{"formula": "LiCa2CuSb4", "sg": "P-4m2", "xc": "PBEsol", "enthalpy of formation [eV atom⁻¹]": -0.58}